* interstitial O in amorphous InGaZnO4, charge 0, as a peroxide ion, with O bonded to Ga at 1.94 Å, Ga at 2.32 Å, and O bonded to Ga at 1.89 Å, Zn at 2.27 Å, Zn at 2.36 Å: r2SCAN (remark: a learned potential made the glass) O–O bond distance 1.497 Å, ω_max of the defect (harmonic, host fixed) 836 1/cm, mean Bader atomic charge QB of the specified O atoms -0.71 e